alpha-cristobalite SiO2 (101) surface carrying 4.9 × 10¹⁴ single silanols/cm², band of the Si-O stretch of OH bonded to Ru and Si (one mode per cell) at the reacting site after the step O-Ru(EtCp)* + N2H4 → O-Ru(NHNH2)* + EtCpH (earlier: Ru(EtCp)(dmpd) binds at O-H and loses dmpd as Hdmpd; dmpd = 2,4-dimethylpentadienyl), A_cell = 1.6 nm²
functional: rev-vdW-DF2
remark: such values missed their lab check in r2SCAN+rVV10; the product may have lower forms
harmonic frequency ω: 824 cm^-1